Computed values

Q: What does r2SCAN on HSE06 geometries give for an Al-for-Ga substitution complexed with a Be-for-Ga substitution in wurtzite GaN (charge 0, spin 1/2, about Cs symmetry, nucleus: Ga with 4 N at 1.94 to 1.95 Å, 4.39 Å from the atom with the most spin, mean of 2 alike)?
A: The nuclear quadrupole coupling constant (NQCC) of gallium-69 is 2.09 MHz and the N↑ − N↓ in the atom's Voronoi cell is 0.001 electrons.